Computed values

compound  functional  remark  ΔE of dissociation at 0 K [eV]
unimolecular decomposition IrCl2Br⁻ → Cl⁻ + IrClBr in vacuum  ωB97M-V//ωB97X-D3(BJ)  not checked against measurements; a ground state's spin is unsure  2.36
reaction Ir(C2H4)2⁺(g) → Ir(C2H4)⁺(g) + C2H4(g)  ωB97M-V//ωB97X-D3(BJ)  not checked against measurements; a ground state's spin is unsure; the ion may have a lower form  2.09
the gas-phase dissociation Zn(OtBu)2⁺ → Zn(OtBu)⁺ + OtBu  ωB97M-V//ωB97X-D3(BJ)  not checked against measurements  2.80
breakup of the free negative ion CdBr2⁻ into CdBr⁻ and Br fragments  ωB97M-V//ωB97X-D3(BJ)  not checked against measurements  2.62
the gas-phase dissociation BO2⁻ → BO⁻ + O  ωB97M-V//ωB97X-D3(BJ)  not checked against measurements  7.37
breakup of the free negative ion MnOBr⁻ into MnBr⁻ and O fragments  ωB97M-V//ωB97X-D3(BJ)  not checked against measurements  5.10
breakup of the free negative ion CF2ClI⁻ into CF2I⁻ and Cl fragments  ωB97M-V//ωB97X-D3(BJ)  not checked against measurements  2.28
WOI⁺ formation from gaseous WO2I⁺ by neutral loss of O  ωB97M-V//ωB97X-D3(BJ)  not checked against measurements  5.98
the gas-phase dissociation Rh(CO)(NO)⁺ → Rh(NO) + CO⁺  ωB97M-V//ωB97X-D3(BJ)  not checked against measurements; unsure, as CCSD(T) disagrees; the double hybrid and the other functionals disagree  7.77
gas-phase fragmentation of precursor ion [MoO2Cl2(AsH3)]⁻ (a loose complex) to product ion [MoOCl2(AsH3)]⁻ by neutral loss of O  ωB97M-V//ωB97X-D3(BJ)  not checked against measurements  6.27
gas-phase dissociation ZrCp2Cl2⁺ → ZrCpCl2 + Cp⁺  ωB97M-V//ωB97X-D3(BJ)  not checked against measurements  3.61
gas-phase dissociation TiCpBr3⁺ → TiCpBr2 + Br⁺  ωB97M-V//ωB97X-D3(BJ)  not checked against measurements; far from the other functionals  5.11